Cs2BaNpF8 in I-4m2 by r2SCAN+U -> net spin moment 0.25 μB per atom
FeNiIrZn in I-4m2 by r2SCAN meta-GGA -> net spin moment 1.08 μB per atom
BiUSb in P4/nmm by r2SCAN+rVV10 -> net spin moment 0.00 μB per atom
CeTlP2Se6 in P2_1/c by r2SCAN+rVV10 -> net spin moment 0.10 μB per atom
Eu2LuNbO6 in P21/c by r2SCAN meta-GGA -> net spin moment 0.00 μB per atom
V3O2F5 in Immm by r2SCAN+U -> net spin moment 0.00 μB per atom
In2MnSbO8 in Cmmm by r2SCAN+U -> net spin moment 0.17 μB per atom
V4MoCr5 in P4/mmm by r2SCAN meta-GGA -> net spin moment 0.28 μB per atom
In2Ni2CoSc5 in P4/mbm by r2SCAN meta-GGA -> net spin moment 0.00 μB per atom
CoCu2O4 in Fd-3m by r2SCAN+U -> net spin moment 0.14 μB per atom
Th3Ce5N8 in R-3m by r2SCAN meta-GGA -> net spin moment 0.26 μB per atom
Sr2PtBi2 in C2/m by r2SCAN+rVV10 -> net spin moment 0.06 μB per atom
W3Ta4Ti4 in C2/m by r2SCAN meta-GGA -> net spin moment 0.00 μB per atom
PdPuI6 in C2/m by r2SCAN+rVV10 -> net spin moment 0.00 μB per atom
MnRa2F6 in P-3m1 by r2SCAN+U -> net spin moment 0.00 μB per atom
U4As3N4 in Amm2 by r2SCAN meta-GGA -> net spin moment 0.52 μB per atom
IrLiCl6 in C2 by r2SCAN+rVV10 -> net spin moment 0.00 μB per atom
Ni4TiSi2 in P4_2/mnm by r2SCAN meta-GGA -> net spin moment 0.00 μB per atom
IrCrBiO6 in P4_2nm by r2SCAN+U -> net spin moment 0.22 μB per atom
Ra4Mn3AmO12 in R-3m by r2SCAN+U -> net spin moment 0.00 μB per atom
Al2MnCa2Si3O13 in P2_1/m by r2SCAN+U -> net spin moment 0.14 μB per atom
AuVZr2N in P4/mmm by r2SCAN meta-GGA -> net spin moment 0.00 μB per atom
LaYCoCu in Amm2 by r2SCAN meta-GGA -> net spin moment 0.11 μB per atom
ScGdO3 in R-3 by r2SCAN meta-GGA -> net spin moment 0.00 μB per atom